ordered In<sub>0.25</sub>Ga<sub>0.75</sub>Sb [P-43m, no. 215] | PET-OMAD-S (machine-learned potential) | isotropic Poisson ratio (VRH): 0.276 | theoretical Vickers hardness (H<sub>v</sub>, empirical model): 3.795 GPa | longitudinal wave velocity of the polycrystalline aggregate: 3.805 km/s | shear sound speed (polycrystalline): 2.116 km/s | elastic Debye temperature θ<sub>D</sub>: 225.8 K
SnZnS<sub>2</sub> [R-3m, no. 166], N substituting for S (N<sub>S</sub>) (next to 3 Zn), site fraction 1/16 | rev-vdW-DF2 | energy of substitution: 1.47 eV
ordered Si<sub>0.5</sub>Ge<sub>0.5</sub> [Pmm2, no. 25], As substituting for Ge (As<sub>Ge</sub>) (site 3 of 4), site fraction 1/12 | GFN1-xTB (tight binding) | computed maximum gap around the Fermi energy: 0.211 eV | computed HOMO-LUMO energy gap ΔE<sub>HL</sub>: 0.000 eV; vs observed: Si0.5Ge0.5 (alloy, amorphous): optical gap = 1.43 eV (film, hydrogenated a-Si,Ge:H, about 50 at.% Ge, magnetron sputtered, Tauc plot)
(100) rutile VO<sub>2</sub> surface [P4<sub>2</sub>/mnm, no. 136], 9.2 Å slab | PBE | surface energy γ: 0.46 J/m^2